First-principles data

Task: estimate the r2SCAN result for an O vacancy with added 2 F near the interface of SiO2 on the polar faces of 4H-SiC (2.6 Å into the amorphous SiO2 from interface 1, the Si face, (0001), of 4H-SiC against SiO2) (remark: one site in one model; not checked against measurements).
Answer: passivation energy gain relative to 2 free F atoms (positive = bound), for charge 0 both with and without the added atoms 10.65 eV, binding energy (positive if bound) relative to 2 free F atoms (Fermi level at the VBM of 4H-SiC) 10.16 eV, binding energy (positive if bound) relative to 2 free F atoms (Fermi level at mid-gap of 4H-SiC) 10.65 eV and binding energy (positive if bound) relative to 2 free F atoms (Fermi level at the CBM of 4H-SiC) 10.65 eV